With r²SCAN, we obtain for Ni<sub>Zn</sub> (next to 1 W, 5 Zn and 8 Zr) in Zr<sub>4</sub>WZn<sub>3</sub> in P4/mmm, no. 123 (1-in-12 replacement) a length of lattice vector a of 3.357 Å, a unit cell dimension c of 13.12 Å, an avg. dopant–NN distance (14 neighbors) of 3.071 Å and a volume change per atom of -0.742 %. With PBEsol, we obtain for neutral V<sub>Si</sub> (site 6 of 10) in SnSi<sub>5</sub> in P1, no. 1 (in the tin-rich limit, using a cell of 36 atoms) (remark: doubtful) a defect formation enthalpy ΔH<sub>f</sub> of 1.62 eV. With PBEsol, we obtain for Cr<sub>4</sub>Al<sub>5</sub> in I4/mmm, no. 139 an average DOS within approximately ±0.4 eV of the Fermi level of 0.981 states/eV per atom, a near-E<sub>F</sub> spin polarization of -5.96 %, a highest zone-center phonon frequency of the computed cell of 392.8 cm⁻¹ and a largest on-site spin moment of 0.630 μB. With PBEsol+D3, we obtain for RbKCdSi in Amm2 a ΔE<sub>f</sub> of 0.00 eV atom⁻¹. With HISS, we obtain for rhombohedral Sr₄AuN₂I in No. 166 a calculated largest spacing between adjacent energy levels near the Fermi level of 1.514 eV and a calculated energy gap between occupied and unoccupied states of 1.514 eV. Calculations on HfRe<sub>2</sub> in P6<sub>3</sub>/mmc, no. 194 with r²SCAN yield a V/N of 17.0 Å³/atom. With PET-OMAD-S (machine-learned potential), we obtain for La<sub>3</sub>Zn<sub>2</sub>Ga in Cmmm, no. 65 (remark: doubtful: it relaxed to a cell whose proportions differ from the given one's by over 8%; without LO-TO splitting) an ω<sub>max</sub>(Γ) of 142 cm⁻¹. Calculations on the SrMgZn<sub>2</sub>Ge<sub>2</sub>(11-20) surface in P-3m1, no. 164 (10.7-Å-thick slab) with PBEsol yield a surface energy per unit area of 0.76 J m⁻². With PBEsol, we obtain for Pt<sub>Au</sub> in Ti<sub>3</sub>Ni<sub>2</sub>Au<sub>3</sub> in P-62m, no. 189 (1-in-9 replacement) a substitution energy of -0.81 eV. With r²SCAN, we obtain for Sc<sub>8</sub>As<sub>4</sub>S<sub>3</sub> in C2/m, no. 12 a ΔE<sub>f</sub> of -1.72 eV atom⁻¹. With PBEsol, we obtain for SrFeN2 in P21/c a bulk modulus K of 104 GPa. Calculations on the (11-20) surface of KPrS2 in R-3m (4.1 Å film) with r²SCAN yield an E<sub>vac</sub> − E<sub>VBM</sub> of 4.23 eV. Calculations on neutral V<sub>N</sub> (next to 1 Mo and 5 Ta) in Ta<sub>2</sub>MoAlN<sub>2</sub> in P2<sub>1</sub>/m, no. 11 (24-atom cell, chemical potentials of the pure elements) with PET-OMat-S (machine-learned potential) yield a defect formation enthalpy ΔH<sub>f</sub> of 2.36 eV. With r²SCAN, we obtain for Bi substituting for Sn in Ag2HgSnSe2Te2 in Fmm2 (1 in 4) an average DOS within approximately ±0.4 eV of the Fermi level of 0.295 states/eV per atom. With PBEsol, we obtain for a film with its surfaces parallel to the (010) planes of calcium zirconate (about 10 Å thick, orientation given in the ordered crystal's axes, with strontium in place of the outermost calcium) an electron affinity χ of 1.12 eV. With r2SCAN+rVV10, we obtain for Ta<sub>Cr</sub> in A15 Cr<sub>3</sub>Ir (1-in-24 replacement) a substitution energy of -0.48 eV. Calculations on Yb<sub>2</sub>CoNi<sub>3</sub>Si<sub>4</sub> in C222, no. 21 with MACE-MPA-0 (machine-learned potential) yield a ΔE<sub>f</sub> of -0.71 eV atom⁻¹. With vdW-DF2, we obtain for Hf<sub>W</sub> in WMnRu<sub>2</sub> in Fm-3m, no. 225 (1-in-8 replacement) (remark: doubtful: it includes the strain energy of another functional's geometry) a substitution energy of -1.61 eV. With HSE06, we obtain for the (010) surface of LaRu2B2 in Fddd (9.1 Å film) an average DOS within approximately ±0.2 eV of the Fermi level of 0.370 states/eV per atom. Calculations on the Sc<sub>3</sub>Ru<sub>2</sub>IrAl<sub>3</sub>(10-10) surface in P-62m, no. 189 (11.7-Å-thick slab) with PBEsol yield a surface energy per unit area of 1.74 J m⁻². With HSE06, we obtain for Ge<sub>As</sub> in In<sub>3</sub>AsS<sub>3</sub> in P1, no. 1 (1-in-4 replacement) a calculated largest spacing between adjacent energy levels near the Fermi level of 0.736 eV and a calculated energy gap between occupied and unoccupied states of 0.000 eV. With r²SCAN, we obtain for neutral V<sub>As</sub> (site 1 of 2) in Y<sub>8</sub>SiAs<sub>4</sub>S<sub>3</sub> in R-3m, no. 166 (32-site supercell) an average DOS within approximately ±0.4 eV of the Fermi level of 0.286 states/eV per atom. Calculations on a film with its surfaces parallel to the (100) planes of Cr<sub>5</sub>Mn (slab thickness ca. 13 Å, Miller indices {100} in the underlying cubic lattice, Mo substitution at the outermost Cr positions) with HSE12s yield a calculated band gap of 0.00 eV. Calculations on the (101) surface of Mg4FeRh5 in P4/mmm (6.0 Å film) with PBEsol yield an average DOS within approximately ±0.2 eV of the Fermi level of 0.815 states/eV per atom, a near-E<sub>F</sub> spin polarization of 15.42 % and a largest on-site spin moment of 3.165 μB. With HSE06, we obtain for the Cu<sub>3</sub>Si<sub>2</sub>(0001) surface in R-3m, no. 166 (9.8-Å-thick slab) a calculated band gap of 0.00 eV. Calculations on MoCoNi<sub>2</sub> in I4/mmm, no. 139 with HSE06 yield a calculated band gap of 0.00 eV. With PBEsol, we obtain for BaSrCuSi2O7 in P21 a shear modulus (VRH average) of 41.17 GPa, a Hill-averaged Young's modulus of 107.3 GPa, a highest zone-center phonon frequency of the computed cell of 982.9 cm⁻¹, a largest on-site spin moment of 0.616 μB, an E<sub>mix</sub> (ref. Ba<sub>2</sub>CuSi<sub>2</sub>O<sub>7</sub> and Sr<sub>2</sub>CuSi<sub>2</sub>O<sub>7</sub>, both P-421m) of -0.838 meV per atom and an isotropic Poisson ratio (VRH) of 0.303. Calculations on neutral O<sub>i</sub> in YSc<sub>2</sub>GaN in P4/mmm, no. 123 (30-atom cell, chemical potentials of the pure elements) with r2SCAN+D3(BJ)-ATM yield a defect formation enthalpy ΔH<sub>f</sub> of -4.45 eV. With r²SCAN, we obtain for neutral Ga<sub>Al</sub> in GaAlS<sub>2</sub>Se in Cm, no. 8 (30-site supercell) a calculated largest spacing between adjacent energy levels near the Fermi level of 2.244 eV and a calculated energy gap between occupied and unoccupied states of 2.244 eV. Calculations on the RbNaPb<sub>2</sub>As<sub>2</sub>(11-20) surface in P3m1, no. 156 (8.5-Å-thick slab) with MS1 yield an E<sub>vac</sub> − E<sub>VBM</sub> of 3.26 eV. With HSE06, we obtain for Fe substituting for Nb in Sr2AlNbO6 in Fm-3m (1 in 4) (remark: doubtful) a calculated largest spacing between adjacent energy levels near the Fermi level of 1.827 eV. With HISS, we obtain for the Ga<sub>2</sub>PSb(010) surface in C2/m, no. 12 (5.5-Å-thick slab) a calculated band gap of 0.00 eV.